Computed values

r2SCAN run on MgPtAu2 [#119] finished: EFG tensor eigenvalue Vzz for Mg = -0.53 ×10²¹ V/m², magnesium electric field gradient (EFG) asymmetry parameter = 0.00, magnitude of the Mg quadrupole coupling constant = 2.57 MHz, highest nuclear quadrupole resonance frequency of magnesium = 0.772 MHz
r2SCAN run on LaMg2Ge2 [#139] finished: EFG tensor eigenvalue Vzz for La = 4.76 ×10²¹ V/m², lanthanum electric field gradient (EFG) asymmetry parameter = 0.00, magnitude of the La quadrupole coupling constant = 23.7 MHz, highest nuclear quadrupole resonance frequency of lanthanum = 5.08 MHz, EFG tensor eigenvalue Vzz for Mg = -0.17 ×10²¹ V/m², magnesium electric field gradient (EFG) asymmetry parameter = 0.00
r2SCAN+U+rVV10 run on Tl2Co3F8 [#12] finished: EFG tensor eigenvalue Vzz for Tl = -9.89 ×10²¹ V/m², thallium electric field gradient (EFG) asymmetry parameter = 0.39
r2SCAN run on CaAgZn [#44] finished: EFG tensor eigenvalue Vzz for Ag = 4.18 ×10²¹ V/m², silver electric field gradient (EFG) asymmetry parameter = 0.01, EFG tensor eigenvalue Vzz for Zn = 0.82 ×10²¹ V/m², zinc electric field gradient (EFG) asymmetry parameter = 0.18, magnitude of the Zn quadrupole coupling constant = 2.41 MHz, highest nuclear quadrupole resonance frequency of zinc = 0.719 MHz
r2SCAN run on Zr6NbAu [#139] finished: EFG tensor eigenvalue Vzz for Nb = -5.25 ×10²¹ V/m², niobium electric field gradient (EFG) asymmetry parameter = 0.00, magnitude of the Nb quadrupole coupling constant = 40.6 MHz, highest nuclear quadrupole resonance frequency of niobium = 6.77 MHz
r2SCAN run on MnGa4 [#229] finished: EFG tensor eigenvalue Vzz for Mn = 0.00 ×10²¹ V/m², EFG tensor eigenvalue Vzz for Ga = -15.9 ×10²¹ V/m², gallium electric field gradient (EFG) asymmetry parameter = 0.00, magnitude of the Ga quadrupole coupling constant = 65.7 MHz, highest nuclear quadrupole resonance frequency of gallium = 32.8 MHz
r2SCAN run on CaScAu4 [#123] finished: EFG tensor eigenvalue Vzz for Ca = 0.27 ×10²¹ V/m², calcium electric field gradient (EFG) asymmetry parameter = 0.00, magnitude of the Ca quadrupole coupling constant = 0.266 MHz, highest nuclear quadrupole resonance frequency of calcium = 0.057 MHz, EFG tensor eigenvalue Vzz for Sc = -0.52 ×10²¹ V/m², scandium electric field gradient (EFG) asymmetry parameter = 0.00
r2SCAN run on Sc3Co2ZnIn3 [#174] finished: EFG tensor eigenvalue Vzz for Sc = 1.34 ×10²¹ V/m², scandium electric field gradient (EFG) asymmetry parameter = 0.24, magnitude of the Sc quadrupole coupling constant = 7.15 MHz, highest nuclear quadrupole resonance frequency of scandium = 1.52 MHz, EFG tensor eigenvalue Vzz for Zn = 5.06 ×10²¹ V/m², zinc electric field gradient (EFG) asymmetry parameter = 0.00
r2SCAN run on Li2PaIrO6 [#148] finished: EFG tensor eigenvalue Vzz for Li = 0.143 ×10²¹ V/m², lithium electric field gradient (EFG) asymmetry parameter = 0.18, magnitude of the Li quadrupole coupling constant = 0.138 MHz, highest nuclear quadrupole resonance frequency of lithium = 0.070 MHz, EFG tensor eigenvalue Vzz for O = 8.39 ×10²¹ V/m², oxygen electric field gradient (EFG) asymmetry parameter = 0.25
r2SCAN run on cubic perovskite CsCaH3 finished: EFG tensor eigenvalue Vzz for Cs = 0.00 ×10²¹ V/m², EFG tensor eigenvalue Vzz for Ca = 0.00 ×10²¹ V/m², EFG tensor eigenvalue Vzz for H = 0.36 ×10²¹ V/m², hydrogen electric field gradient (EFG) asymmetry parameter = 0.00, magnitude of the H quadrupole coupling constant = 0.025 MHz, highest nuclear quadrupole resonance frequency of hydrogen = 0.019 MHz
r2SCAN run on KCmS4 [#125] finished: EFG tensor eigenvalue Vzz for K = -1.18 ×10²¹ V/m², potassium electric field gradient (EFG) asymmetry parameter = 0.00, magnitude of the K quadrupole coupling constant = 1.72 MHz, highest nuclear quadrupole resonance frequency of potassium = 0.860 MHz, EFG tensor eigenvalue Vzz for S = 25.7 ×10²¹ V/m², sulfur electric field gradient (EFG) asymmetry parameter = 0.06
r2SCAN run on LaRhGa4Ge2 [#123] finished: EFG tensor eigenvalue Vzz for La = 1.76 ×10²¹ V/m², lanthanum electric field gradient (EFG) asymmetry parameter = 0.00, magnitude of the La quadrupole coupling constant = 8.79 MHz, highest nuclear quadrupole resonance frequency of lanthanum = 1.88 MHz, EFG tensor eigenvalue Vzz for Rh = 0.59 ×10²¹ V/m², rhodium electric field gradient (EFG) asymmetry parameter = 0.00
r2SCAN run on Ta2VC2 [C2/m] finished: EFG tensor eigenvalue Vzz for V = -7.61 ×10²¹ V/m², vanadium electric field gradient (EFG) asymmetry parameter = 0.38, magnitude of the V quadrupole coupling constant = 9.57 MHz, highest nuclear quadrupole resonance frequency of vanadium = 2.02 MHz
r2SCAN run on CaY2As2 [P4/mbm] finished: EFG tensor eigenvalue Vzz for As = 1.01 ×10²¹ V/m², arsenic electric field gradient (EFG) asymmetry parameter = 0.69, magnitude of the As quadrupole coupling constant = 7.59 MHz, highest nuclear quadrupole resonance frequency of arsenic = 4.08 MHz
r2SCAN+rVV10 run on Cs2CrSe2S [C2/c] finished: EFG tensor eigenvalue Vzz for Cs = 8.08 ×10²¹ V/m², cesium electric field gradient (EFG) asymmetry parameter = 0.22, magnitude of the Cs quadrupole coupling constant = 0.670 MHz, highest nuclear quadrupole resonance frequency of cesium = 0.143 MHz, EFG tensor eigenvalue Vzz for Cr = -5.80 ×10²¹ V/m², chromium electric field gradient (EFG) asymmetry parameter = 0.10
r2SCAN+rVV10 run on C5H7Cl3N2O [#14] finished: EFG tensor eigenvalue Vzz for O = -13.2 ×10²¹ V/m², oxygen electric field gradient (EFG) asymmetry parameter = 0.87, magnitude of the O quadrupole coupling constant = 8.16 MHz, highest nuclear quadrupole resonance frequency of oxygen = 2.21 MHz